Calculated properties

SrGeO3 (space group R32) by DFT (PBE) => density 5.249 g/cm³, mean distance to the nearest neighbour 2.053 Å, lattice constant a 5.758 Å, lattice constant c 13.77 Å, mean distance from the Sr site to its 3 nearest neighbours 2.321 Å; vs expt.: SrGeO3 (triclinic, P-1): density = 4.47 g/cm³ (direct density measurement)
CoNiAl (space group #107), -1.5% uniaxial strain parallel to [110] by DFT (PBE) => net magnetic moment 0.30 μB/atom
Zr2CN (space group #123), at the lattice parameters of Nb2CN by LAK => calculated band gap 0.00 eV
ZrReSi (space group #189), at a pressure of 3 GPa by DFT (PBEsol) => calculated band gap 0.00 eV
Zn6PAs3 (space group #166) by PET-MAD-S 1.6 (machine-learned potential) => formation energy -0.07 eV/atom
ZrV2SSe5 (space group #156), (0001) in-plane biaxial strain of -3.6% by DFT (r2SCAN) => net magnetic moment 0.23 μB/atom
CuZr (space group #221) by DFT (PBE) => net magnetic moment 0.00 μB/atom
BiO2 (space group #136), at a pressure of 8 GPa by DFT-LDA => density of states within about 0.2 eV of the Fermi level 0.346 states/eV per atom
PtMoSe4 (space group #10) by rev-vdW-DF2 => formation energy -0.27 eV/atom
Co4InBi (space group #187) by SCAN => density of states within about 0.2 eV of the Fermi level 1.182 states/eV per atom, spin polarisation near the Fermi level -76.66 %, largest spin moment on one atom 1.787 μB
Ca2InSb (space group #38) by PET-OMAD-S (machine-learned potential) => bulk modulus 38 GPa
Sc2GeSb2Se7 (space group #164), (0001) plane strained biaxially by +1.5%, remaining dimensions unchanged by DFT-LDA (remark: doubtful) => hole mass (harmonic mean over directions) 0.817 m_e
Zr2S3Se (space group #187) by PBE+D3(BJ) => calculated band gap 0.00 eV
Sc2In2AlN5 (space group R3m) by r²SCAN+rVV10 => mean electron effective mass 0.45 m_e
CrVO3 (space group #161), (0001) in-plane biaxial strain of +0.5% by DFT (PBEsol) => density of states within about 0.2 eV of the Fermi level 0.453 states/eV per atom, spin polarisation near the Fermi level -100 %, largest spin moment on one atom 1.961 μB, energy relative to the unstrained cell 0.362 meV/atom, mean in-plane stress, positive in tension 1.192 GPa
Cu2InAlO4 (space group #44), (100) in-plane biaxial strain of +0.5% by DFT (PBE) => longest distance from Al to its first shell of neighbours 2.007 Å, strain normal to the (100) plane -0.402 %